Calculated properties

trigonal Ca2In2S5 in P-3m1, no. 164 was studied in HSE06+D3, where its calculated bandgap equals 1.71 eV.
The (110) facet of orthorhombic CaY2Se4 in Imma, no. 74 (11.6 Å film) was studied in r²SCAN, where its ionisation energy equals 5.48 eV.
Aluminum substituting for tin in trigonal SnZrNb2S8 in P3m1, no. 156 (1 in 4) was studied in r2SCAN+rVV10+SOC, where its mean density of states in a window of roughly ±0.4 eV centred on EF equals 0.407 states/eV per atom.
Within HSE06@PBE, an ultrathin sheet of monoclinic W3MoS7Se in Pm, no. 6 (1 layer) (remark: doubtful) is found to have an ionisation energy of 5.74 eV.
The (001) facet of orthorhombic Cs3H2F in Immm, no. 71 (6.5 Å film) was studied in DFT-LDA (remark: doubtful: it includes the strain energy of another functional's geometry), where its specific surface energy equals 0.29 J/m^2.
Within GFN1-xTB (tight binding), InGaAl4P6 in P1 is found to have a mean atomic volume of 22.3 Å^3/atom.
Within TM, Si2N2O in Cmc21 is found to have a median optical transition energy of 10.80 eV.
A neutral platinum vacancy defect (5-fold site) in tetragonal La2RuPt3As4 in P-4m2, no. 115 (30-atom cell) was studied in r²SCAN, where its average outward relaxation of the first-neighbor shell around the defect equals -0.108 Å and its largest displacement of a host atom equals 0.123 Å.
Within HSE, an ultrathin sheet of monoclinic PbSnS2 in P21/c, no. 14 (2 layers) is found to have a calculated bandgap of 1.83 eV. In experiments on bulk PbSnS2 (Pnma), the optical gap is 1.05 eV.
Within r²SCAN, the (001) facet of orthorhombic Hf3TiIn in Cmcm, no. 63 (4.4 Å film) is found to have a specific surface energy of 1.63 J/m^2.
The (001) facet of orthorhombic ZnO (zinc oxide) in Pbca, no. 61 (8.4 Å film) was studied in HSEsol, where its calculated bandgap equals 2.75 eV. When bulk ZnO (hexagonal) is measured, the band gap is 3.2 eV (300 K, direct).
Within r²SCAN, Y3CoAl3Sn2 in P31m is found to have a mean density of states in a window of roughly ±0.4 eV centred on EF of 0.366 states/eV per atom.